DFT results

Compound  System  Functional  Remark  Activation energy of the forward reaction [eV]  Activation energy of the reverse reaction [eV]  Reaction energy [eV]
ordinary O atom close to the interface between SiO<sub>2</sub> and the underlying Si(110)  0.6 Å into the amorphous SiO2 from interface 2, total charge +1, reaction: H in a bond of the channel → H on the interface's O  r2SCAN  one path at one site in one model; may include a change elsewhere in the stack; not checked against measurements  1.36  1.14  0.21